Computed values

β-Si3N4(0001) (NH2: 6.0 nm⁻², NH: 6.0 nm⁻²), band of the antisymmetric N-H stretch of weakly hydrogen-bonded NH2 bonded to Hf and Si (one mode per cell) at the reacting site before the step N-HfCl2(NH2)* + NH3 → N-HfCl(NH2)2* + HCl (earlier: HfCl4 binds at N-H and loses Cl as HCl, then NH3 replaces the grafted group's Cl with NH2, releasing HCl), cell covering 1.5 square nanometres by rev-vdW-DF2 (remark: such values missed their lab check in r2SCAN+rVV10) → harmonic vibrational frequency 3474 1/cm
α-cristobalite SiO2(101) with 4.9 single silanols per nm², band of the O-H stretch of hydrogen-bonded OH bonded to Si (the lower in wavenumber of 2 such; one mode per cell) at the reacting site after the step O-Ru(EtCp)* + N2H4 → O-Ru(NHNH2)* + EtCpH (earlier: Ru(EtCp)(dmpd) binds at O-H and loses dmpd as Hdmpd; dmpd = 2,4-dimethylpentadienyl), 1.6 nm² cell by rev-vdW-DF2 (remark: such values missed their lab check in r2SCAN+rVV10; the product may have lower forms) → harmonic vibrational frequency 2483 1/cm
(110)-oriented silicon with hydrogen surface termination outside the reaction site, band of the Ge-H stretch of GeH3 bonded to Ge (one mode per cell) at the reacting site after the step Ge2H6(g) → GeH3* + GeH3* (at two bonded surface atoms (bare Si and bare Ge)), cell covering 1.3 square nanometres by rev-vdW-DF2 (remark: the product may have lower forms) → harmonic vibrational frequency 2092 1/cm
amorphous HfO2 surface model (OH coverage = 6.7 nm⁻²), band of the bend of OH bonded to two Hf (the 2nd highest in wavenumber of 5 such; one mode per cell) at the reacting site after the step O-H* + O-HfCl3* → (O)2HfCl2* + HCl (earlier: HfCl4 binds at O-H and loses Cl as HCl), cell covering 1.2 square nanometres by r2SCAN+rVV10 (remark: such values missed their lab check in r2SCAN+rVV10; one small patch, and a learned potential made the glass; the product may have lower forms) → harmonic vibrational frequency 878 1/cm, ν̃_harm with H replaced by ²H 643 1/cm
α-aluminium oxide, C-La pair (C_Al–La_Al), charge +2, C1 symmetry, local vibrational mode: the 3rd highest of 3, mostly of atoms other than the defect's C by RPBE at r2SCAN's lattice (remark: its lab check passed, but had no case like this) → harmonic frequency 1041 1/cm
amorphous InGaZnO4 with 6.9 OH per nm², band of the O-H stretch of hydrogen-bonded OH bonded to Ga and In (one mode per cell) at the reacting site before the step O-H* + HfCl4 → O-HfCl3* + HCl, 1.2 nm² cell by rev-vdW-DF2 (remark: such values missed their lab check in r2SCAN+rVV10; one small patch, and a learned potential made the glass) → harmonic vibrational frequency 3225 1/cm
bare Mo(110) surface, band of the torsion of CH3 bonded to C (3 modes per cell) at the reacting site after the step SiH3(NiPr2) → SiH3* + NiPr2*, cell covering 1.1 square nanometres by rev-vdW-DF2 (remark: such values missed their lab check in r2SCAN+rVV10; the product may have lower forms) → intensity-weighted mean harmonic frequency 313 1/cm
zinc-blende GaAs [F-43m], interstitial C, charge +1, C2v symmetry, local vibrational mode: the highest of 2, mainly a stretch of Ga-C by PBEsol at r2SCAN's lattice → harmonic vibrational frequency (64-site supercell, single k-point) 728 1/cm
monoclinic ZrO2 [P21/c], Si on Zr's site next to Y on Zr's site, charge -1, C1 symmetry, local vibrational mode: the 2nd highest of 3 by HSE06 at r2SCAN's lattice (remark: its lab check passed, but had no case like this) → harmonic frequency 917 1/cm
hexagonal La2O3 [P-3m1], Al on La's site next to Hf on La's site, charge +1, C1 but nearly Cs symmetry, local vibrational mode: the 5th highest of 5 by r2SCAN (remark: its lab check passed, but had no case like this; may lie within the host's longitudinal optical band) → harmonic frequency 570 1/cm
cubic yttrium(III) oxide, N-Si pair (N_O–Si_Y), charge +3, C1 symmetry, local vibrational mode: the 2nd highest of 5 by r2SCAN (remark: its lab check passed, but had no case like this) → harmonic frequency 904 1/cm, harmonic wavenumber for ²⁸Si → ³⁰Si isotopic substitution at the Si atom of the defect 891 1/cm, harmonic vibrational frequency with ¹⁸O substituted for ¹⁶O at an O site 1.64 Å from the defect Si atom 889 1/cm
Ge(100)-(2×1), with one H on each dimer atom, band of the Hf-N stretch of N bonded to two C and Hf (mixed with the N-C stretch of CH2 bonded to C and N; the lower in wavenumber of 2 such; one mode per cell) at the reacting site after the step Ge-H* + Hf(NEtMe)4 → Ge-Hf(NEtMe)3* + HNEtMe, 1.3 nm² cell by rev-vdW-DF2 (remark: the product may have lower forms) → harmonic vibrational frequency 498 1/cm
tetragonal stannous oxide, H-H pair (H_i–H_i), charge 0, C4v symmetry, local vibrational mode: the highest of 3, mainly a stretch of H-H by HSE06 at r2SCAN's lattice → harmonic frequency 4119 1/cm
bare Ru(0001), band of the in-plane vibration of H bonded to three Ru (mixed with the up-and-down vibration of H bonded to three Ru; the higher in wavenumber of 2 such; 3 modes per cell) at the reacting site before the step SiH2* → SiH* + H* (earlier: SiH4 dissociates at its bond to H, then the fragment gives H to the face), 1.0 nm² cell by PBEsol (remark: such values missed their lab check in r2SCAN+rVV10; one H had left the Si atom beforehand, which the equation doesn't show) → intensity-weighted mean harmonic frequency 776 1/cm
bare W(110) surface, band of the skeletal bend at CH bonded to two C and two W (mixed with the W-C stretch of CH bonded to two C and W; one mode per cell) at the reacting site after the step RuCp2 → Ru(C5H5)* + C5H5*, cell covering 1.1 square nanometres by r2SCAN+rVV10 (remark: such values missed their lab check in r2SCAN+rVV10; the product may have lower forms) → harmonic vibrational frequency 619 1/cm
wurtzite GaN [P63mc], Be on Ga's site next to interstitial F, charge -1, Cs symmetry, local vibrational mode: the 2nd highest of 7 by PBEsol at r2SCAN's lattice (remark: may lie within the host's longitudinal optical band) → harmonic frequency 752 1/cm